Computed values

With r²SCAN, we obtain for LaAgZn11 (C2/m) a modulus of rigidity of 50.2 GPa, a Young's modulus of 127 GPa, a Poisson's ratio ν of 0.26, a volumetric mass density of 7.67 g/cm3, a K of 88.6 GPa and a universal anisotropic index of 0.25.

With HSE, we obtain for RbCd2GaO4 (I-42m) a calculated energy gap of 2.32 eV.

Calculations on Zr3Sn2 (P4/mbm) with r²SCAN yield an ε_2^inter(0.5 eV) of 42, an ε_2^inter(0.75 eV) of 34, an ε_2^inter(1 eV) of 26, an ε_2^inter(1.25 eV) of 25, an ε_2^inter(1.5 eV) of 18 and an ε_2^inter(2 eV) of 18.

Calculations on CaGdNi2P2 (P6_3/mmc) with r²SCAN yield a 3d-projected local density of states at the Fermi level per eV per calcium atom of 0.17, a 5d-projected local density of states at the Fermi level per eV per gadolinium atom of 0.36, a 4f-projected local density of states at the Fermi level per eV per gadolinium atom of 0.022, a 3d-projected local density of states at the Fermi level per eV per nickel atom of 0.42 and a 3p-projected local density of states at the Fermi level per eV per phosphorus atom of 0.23.

With r2SCAN+rVV10, we obtain for BiSbF8 (P2_1/m) a calculated energy gap of 4.26 eV.

Calculations on colusite Cu13Ge3WS16 with HSE yield a calculated energy gap of 0.00 eV.

With r²SCAN, we obtain for CaZrRh (P4/nmm) a Drude plasma frequency of 2.97 eV, a Fermi velocity v_F (rms) of 2.69 ×10⁵ m/s, a λ × ρ_0 of 16.7 ×10⁻¹⁶ Ω m², a minimum plasma frequency of 1.68 eV, a largest principal plasma frequency of 3.44 eV and a resistivity–mean free path product along the best axis of 12.8 ×10⁻¹⁶ Ω m².

With r2SCAN shifted to the HSE06 gap, we obtain for GePoO4 (I4_1/amd) a n_o(589 nm) of 2.24 and a n (E ∥ c, λ = 589 nm) of 2.30.